atomic O adsorbed on hydroxylated wurtzite ZnO(0001), with 5.6 bridging OH per nm², coverage of 0.92 nm⁻² / r2SCAN+rVV10 (remark: the slab has an unscreened polarization field; a bond of the surface opens) / shortest bond from adsorbate O to surface Zn 2.04 Å / nearest adsorbate O–surface O bond distance 1.48 Å